Simulation summary

We ran RPBE on a single tantalum adatom at the B-type step edge, with its triangular microfacet, on cobalt (0001) and found that its distance to the nearest Co atom (at the step's foot) is 2.35 Å, its Bader charge (at the step's foot) is 0.77 e and its magnitude of its Hirshfeld spin moment (at the step's foot) is 0.81 μB.